Computed values

r²SCAN with hybrid band edges predicts that Al$_{0.5}$B$_{0.5}$O$_{0.91}$N$_{0.39}$/4H-SiC (remark: a learned potential made the glass) has a hole barrier of 2.272 eV.
r²SCAN with HSE06 band edges predicts that crystalline Y on amorphous ZrO2 with 7 O/nm² between them (remark: a learned potential made the glass; doubtful) has a hole barrier of 4.442 eV.
r²SCAN with HSE06 band edges predicts that IrTa on amorphous Al2O3 (remark: a learned potential made the glass; doubtful) has a hole barrier of 4.279 eV.
r²SCAN with hybrid band edges gives Sr$_{0.8}$Ti$_{0.2}$O$_{1.2}$/GaN (remark: a learned potential made the glass) a hole barrier of 0.203 eV.